When the bcc Mo(110) / MnP-type PtSi(010) junction (bottom-up sequence, lattice matching 14:3 (surface cells), largest strain 2.1%, in-plane rotation of close-packed rows 6° per successive crystal) is calculated with r²SCAN (remark: an idealized interface), the areal Bader charge density of the bottom Mo is 2.9 e/nm² and the upper-PtSi net Bader charge per unit area is -2.9 e/nm².
When an O atom (bonded to 3 In; 2.88 Å from the defect) at an O vacancy (charge 0; the missing O was bonded to 4 In; nearest metals In at 1.7 Å, In at 2.1 Å, In at 2.5 Å, In at 2.6 Å and Ga at 3.8 Å) in amorphous In-Ga mixed oxide with a molar In-to-Ga ratio of 1:1 is calculated with r²SCAN (remark: such values missed their lab check; a learned potential made the glass; includes a lasting rearrangement of the glass), the electric quadrupole coupling constant C_Q of the O-17 nucleus is 4.08 MHz and the quadrupolar asymmetry parameter η_Q is 0.22.
We ran r²SCAN on an O atom (neighbours Ga at 1.81 Å (which has 3 O), Ga at 1.88 Å (4 O), In at 2.19 Å (5 O); 2.78 Å from the defect) at an O vacancy (charge +1; the missing O was bonded to 3 Ga; nearest metals Ga at 1.7 Å, Ga at 2.1 Å, Ga at 2.4 Å, Ga at 3.4 Å and In at 3.6 Å) in amorphous In-Ga-Zn-O (In:Ga:Zn = 1:4:1) (remark: not checked against measurements; a learned potential made the glass; this form is never the stable one in HSE06) and found that its ¹⁷O isotropic hyperfine coupling constant is -44.2 MHz, its principal ¹⁷O hyperfine coupling constant of smallest magnitude is -30.3 MHz, its ¹⁷O hyperfine tensor eigenvalue of second-largest magnitude is -30.7 MHz and its ¹⁷O hyperfine principal value (largest in magnitude) is -71.6 MHz.
When a nitrogen-on-oxygen substitution in m-hafnium oxide (O site surrounded by 3 Hf atoms averaging 2.08 Å away, m_tot(q = 0) = 1 μB, m_tot(q = -1) = 0 μB, q = -1 not in its ground-state configuration) is calculated with r²SCAN (remark: one charge is never the lowest (negative U); the host also self-traps holes; such energies were too low in their lab check), the classical (Franck-Condon) emission energy for radiative hole capture at charge -1 is 0.39 eV and the vertical photoionization energy for hole emission from charge state 0 is 2.51 eV.
We ran a mean-field microkinetic model on optB88-vdW//rev-vdW-DF2 (worse than guessing on published processes) on thermal ALD of Al3Ti on Al-terminated Al3Ti(110) from Ti(N(CH3)2)4, then AlH3(N(CH3)3) (doses: 10 Pa for 2 s then 100 Pa for 10 s, with 5 s purges) (remark: this model missed its lab check; the model has no sink for the precursor's carbon, so any that stays limits growth; some by-products' volatility is assumed; saturation is unsure, as dense layers rebuild the surface; the cycles deposit an excess of the co-reactant's metal, with solid AlN favoured; the co-reactant alone keeps depositing its own metal) and found that its net GPC (Al, 100 °C) is 130000 atoms/nm² and its net GPC (Ti, 100 °C) is 0.00 atoms/nm².
We ran r2SCAN+rVV10 on the TiCl4/α-Al2O3(1-102) adsorption system, bare surface (coverage 0.82 × 10¹⁴ cm⁻², molecular state) (remark: not checked against measurements) and found that its adsorption energy (negative if bound) is -3.01 eV.
When the reaction N-H* + SiH(NMe2)3 → N-SiH(NMe2)2* + HNMe2 (first ligand exchange) on AlN(10-10) surface with every top-layer Al capped by one NH2 and every top-layer N capped by one H (surface cell area 0.93 nm²) is calculated with rev-vdW-DF2//r2SCAN+rVV10 (remark: not checked against measurements; other bonds change too), the E(separated products) − E(separated reactants) is -0.23 eV, the reaction energy ΔE, separated reactants → adsorbed products (before desorption) is -0.62 eV and the desorption energy of the gaseous product is 0.39 eV.
When the gas-phase reaction YCp2F → YCp2 + F is calculated with CCSD(T)//PBE0-D3(BJ) (remark: not checked against measurements; the program warned about an electronic state), the bond dissociation enthalpy at 298 K is 659.7 kJ mol⁻¹.